DFT results

crystal	space group	case	functional	remark	top zone-centre optical mode [1/cm]
V₃Fe	Fm3̄m	at the lattice parameters of V₃Mo	PBEsol	without LO-TO splitting	256